Simulation summary

- m-O2Zr, pair made of a tantalum-for-zirconium substitution and a silicon-for-zirconium substitution, charge 0, spin 1/2, about C1 symmetry, nucleus: O with 3 Zr at 2.08 to 2.14 Å, 2.79 Å from the atom with the most spin: r²SCAN on HSE06 geometries (remark: this charge is never the stable one; in a test radical the isotropic part was over 25% off the all-electron value) ¹⁷O Fermi contact term -49.1 MHz, electron–nuclear dipolar coupling constant T for ¹⁷O (A∥ = A_iso + 2T) -4.60 MHz
- m-HfO2, pair made of a scandium-for-hafnium substitution and a lutetium-for-hafnium substitution, charge -1, spin 1/2, about C1 symmetry, nucleus: O with 2 Hf at 2.03 to 2.12 Å and 1 Sc at 2.06 Å, 2.73 Å from the atom with the most spin: r²SCAN on HSE06 geometries (remark: this charge is never the stable one; in a test radical the isotropic part was over 25% off the all-electron value) ¹⁷O Fermi contact term -15.1 MHz, electron–nuclear dipolar coupling constant T for ¹⁷O (A∥ = A_iso + 2T) -13.7 MHz